Compound & Space group & Case & Functional & Calculated band gap [eV] \\
\hline
AgYSTe & Pmm2 & - & GW (G0W0@PBEsol) & 0.88 \\
CdGeBr$_{6}$ & - & 2D sheet & HSE06@PBE & 2.62 \\